- Be2Si3CN4 [F222]: hybrid DFT (HSE06) ΔHf -1.07 eV/atom
- InPtIrBa5B [Ima2]: a learned potential, on a structure that the potential relaxed and DFT didn't MLIP-relaxed volume (no DFT relaxation) 35.46 Å³/atom, energy of formation ΔEf from a machine-learned interatomic potential at the geometry optimized with that potential rather than DFT -0.301 eV/atom, energy relative to competing phases from a machine-learning potential, on a geometry optimized with the potential but not with DFT 159 meV per atom